At the PBE level, the orthorhombic CaCl₂ (010) surface (Pnnm, no. 58) (thickness t = 13.0 Å) shows an electron affinity of 2.56 eV.

At the RPBE+D3 level, a freestanding sheet of rhombohedral Bi₂SSeTe (R3m, no. 160) (2 monolayers) (remark: doubtful) shows an electron affinity of 5.29 eV.

According to PBEsol, the trigonal ordered Cd₀.₅Zn₀.₅S (11-20) surface (P3m1, no. 156) (thickness t = 9.8 Å) has an electron affinity of 4.07 eV.

At the r2SCAN level, the monoclinic Mg₂ZnSi₃N₆ (010) surface (Cm, no. 8) (thickness t = 4.6 Å) shows an electron affinity of 3.69 eV.

At the PBEsol level, the orthorhombic ordered Hf₀.₅Ti₀.₅O₂ (100) surface (Pmn2₁, no. 31) (thickness t = 3.9 Å) shows an electron affinity of 3.26 eV.

At the PBE level, the (010) surface of HfSn3O8 (Cmmm) (10.3 Å film) shows an electron affinity of 6.00 eV.

At the HSE06@PBE level, the (110) surface of ZnTe (F-43m) (8.7 Å film) shows an electron affinity of 3.21 eV. Measurements on ZnTe (F-43m) find an electron affinity of 3.5 eV (300 K).

At the PBE level, the (11-20) surface of Ga2AlSb3 (P3m1) (4.4 Å film) shows an electron affinity of 3.84 eV.

According to HSE06, the orthorhombic CdSb (001) surface (Pbca, no. 61) (thickness t = 8.5 Å) has an electron affinity of 3.59 eV.

At the HSE06 level, the (11-20) surface of GaAl2P3 (P3m1) (3.9 Å film) shows an electron affinity of 3.49 eV.

According to PBE+D3, the rhombohedral ordered In₀.₇₅Ga₀.₂₅P (11-20) surface (R3m, no. 160) (thickness t = 10.2 Å) has an electron affinity of 3.98 eV.

At the r2SCAN level, the rhombohedral MgSnSTe (11-20) surface (R3m, no. 160) (thickness t = 18.3 Å) shows an electron affinity of 3.54 eV.

According to PBE, a (11-20) slab of ordered Hg₀.₅Cd₀.₅Se (thickness ≈ 9 Å, Te substituted for the outermost Se) has an electron affinity of 4.18 eV.

At the PBE0@PBE level, the rhombohedral ordered LiTa₀.₅Nb₀.₅O₃ (11-20) surface (R-3, no. 148) (thickness t = 10.3 Å) shows an electron affinity of 2.82 eV.

According to PBEsol, the orthorhombic Ca₃SnH₂ (110) surface (Cmcm, no. 63) (thickness t = 13.8 Å) has an electron affinity of 2.74 eV.

At the PBE level, the trigonal W₂CO (11-20) surface (P3m1, no. 156) (thickness t = 7.3 Å) shows an electron affinity of 4.55 eV.

According to HSE06@PBE, the monoclinic LiSbSe₂ (010) surface (P2₁/m, no. 11) (thickness t = 8.6 Å) has an electron affinity of 4.43 eV.

According to PBE, the rhombohedral Mg₂PBr (11-20) surface (R3m, no. 160) (thickness t = 16.9 Å) has an electron affinity of 4.19 eV.

At the LDA level, a freestanding sheet of rhombohedral TiGaCl₆ (R3, no. 146) (2 monolayers) shows an electron affinity of 5.43 eV.

According to HSE06, the (10-10) surface of PbS (P63mc) (10.7 Å film) has an electron affinity of 3.94 eV. Experiment gives PbS (Fm-3m) an electron affinity of 4.6 eV (300 K).

At the PBEsol level, the monoclinic Rb₄PdPtC₄ (010) surface (C2/m, no. 12) (thickness t = 10.7 Å) shows an electron affinity of 1.21 eV.

According to HSE06, a freestanding sheet of BiSbI₅Br (remark: doubtful) has an electron affinity of 3.93 eV.

According to LAK, the rhombohedral B₂NP (11-20) surface (R3m, no. 160) (thickness t = 5.8 Å) has an electron affinity of 4.07 eV.

At the LDA level, a freestanding sheet of red HgI₂ (2 monolayers) shows an electron affinity of 4.80 eV.

At the PW91 level, the orthorhombic ordered TaAs₀.₅P₀.₅ (010) surface (Imm2, no. 44) (thickness t = 3.4 Å) shows an electron affinity of 4.74 eV.

At the rSCAN level, a freestanding sheet of Bi₂Te₂Se shows an electron affinity of 4.63 eV.

At the HSE06@PBE level, a sheet of rhombohedral Bi2Se3 (R-3m) (2 layers) shows an electron affinity of 4.94 eV.

According to PBE, the tetragonal GeSe₂ (110) surface (I-42d, no. 122) (thickness t = 10.7 Å) has an electron affinity of 4.71 eV.

At the PBE level, the trigonal ordered Ga₀.₂₅Al₀.₇₅N (11-20) surface (P3m1, no. 156) (thickness t = 4.7 Å) shows an electron affinity of 3.66 eV.

According to rSCAN, the orthorhombic In₃P₂Sb (010) surface (Imm2, no. 44) (thickness t = 6.4 Å) has an electron affinity of 4.48 eV.

At the r2SCAN level, the (0001) surface of beta-Si3N4 (P63/m) (5.9 Å film) shows an electron affinity of 3.70 eV. Experiment gives Si3N4 (amorphous) an electron affinity of 2.1 eV.

At the PBEsol level, the (100) surface of BAl2As2Sb (Imm2) (5.8 Å film) shows an electron affinity of 5.11 eV.